Calculated properties

Cr(110) on Li2SiO3(100) (lithium metasilicate structure) was studied in r2SCAN+rVV10, where its film–substrate separation equals 2.28 Å.
the Ag (111)/α-cristobalite-structured SiO₂ (001) interface was studied in r2SCAN+rVV10, where its film–substrate separation equals 1.87 Å.
the Pd (111)/α-cristobalite-structured SiO₂ (001) interface was studied in r2SCAN+rVV10, where its film–substrate separation equals 1.65 Å.
Pt(111) on MgSiN2(100) (β-NaFeO2 structure) was studied in r2SCAN+rVV10, where its film–substrate separation equals 2.10 Å.
the RuAl (110)/SrF₂ (111) interface was studied in r2SCAN+rVV10, where its film–substrate separation equals 2.16 Å.
the Cr (110)/LaGaO₃ (010) interface was studied in r2SCAN+rVV10 (remark: the interface didn't stay intact), where its film–substrate separation equals 1.26 Å.
the Ir (001)/WO₃ (010) interface was studied in r2SCAN+rVV10, where its film–substrate separation equals 2.02 Å.
the CuZn (110)/SrMoO₄ (001) interface was studied in r2SCAN+rVV10, where its film–substrate separation equals 2.20 Å.
Within r2SCAN+rVV10, the Co (0001)/Sn-terminated CaSnO₃ (010) interface is found to have a film–substrate separation of 1.40 Å.
Ru(0001) on SrO(110) (rock salt structure) was studied in r2SCAN+rVV10, where its film–substrate separation equals 2.31 Å.
the Co (0001)/LiNbO₃ (112̄0) interface was studied in r2SCAN+rVV10, where its film–substrate separation equals 1.47 Å.
Within r2SCAN+rVV10, the NiAl (110)/LiCl (110) interface is found to have a film–substrate separation of 2.73 Å.
Within r2SCAN+rVV10, the Mo (110)/Ta₂O₅ (100) interface is found to have a film–substrate separation of 1.74 Å.
Within r2SCAN+rVV10, the Cu (111)/MgF₂ (110) interface is found to have a film–substrate separation of 2.14 Å.
Within r2SCAN+rVV10, the V (110)/PbF₂ (111) interface is found to have a film–substrate separation of 1.29 Å.
Within r2SCAN+rVV10, the Pd (111)/Li₃PO₄ (010) interface is found to have a film–substrate separation of 2.43 Å.
the Ir (111)/tetragonal zirconia-structured ZrO₂ (001) interface was studied in r2SCAN+rVV10, where its film–substrate separation equals 1.99 Å.
the Ru (0001)/Ta₃N₅ (110) interface was studied in r2SCAN+rVV10, where its film–substrate separation equals 1.46 Å.
the Pd (001)/BeAl₂O₄ (101) interface was studied in r2SCAN+rVV10, where its film–substrate separation equals 1.32 Å.
the Sc (0001)/LiNbO₃ (112̄0) interface was studied in r2SCAN+rVV10, where its film–substrate separation equals 0.75 Å.
Ag(001) on BeO(11−20) (wurtzite structure) was studied in r2SCAN+rVV10, where its film–substrate separation equals 2.66 Å.
Within r2SCAN+rVV10, Pd(001) on Sn-ended SrSnO3(010) (orthorhombic perovskite structure) is found to have a film–substrate separation of 2.05 Å.
Within r2SCAN+rVV10, Pd(001) on CaF2(110) (fluorite structure) is found to have a film–substrate separation of 2.49 Å.
the Ir (111)/Ta₃N₅ (011) interface was studied in r2SCAN+rVV10, where its film–substrate separation equals 1.56 Å.
the Ir (111)/Hf-terminated SrHfO₃ (010) interface was studied in r2SCAN+rVV10, where its film–substrate separation equals 2.15 Å.
the Ag (001)/KTaO₃ (110) interface was studied in r2SCAN+rVV10, where its film–substrate separation equals 2.12 Å.
the Au (111)/Li₂O (111) interface was studied in r2SCAN+rVV10, where its film–substrate separation equals 2.51 Å.
the Cr (110)/La₂SiO₅ (1̄01) interface was studied in r2SCAN+rVV10, where its film–substrate separation equals 1.47 Å.
Ru(0001) on Al2O3(01−12) (corundum structure) was studied in r2SCAN+rVV10, where its film–substrate separation equals 2.06 Å.
Within r2SCAN+rVV10, the Na (110)/Y₂Si₂O₇ (110) interface is found to have a film–substrate separation of 2.06 Å.
the Pt (111)/Nb₂O₅ (111) interface was studied in r2SCAN+rVV10, where its film–substrate separation equals 1.96 Å.
the Ru (0001)/polar orthorhombic hafnia-structured ZrO₂ (100) interface was studied in r2SCAN+rVV10, where its film–substrate separation equals 1.68 Å.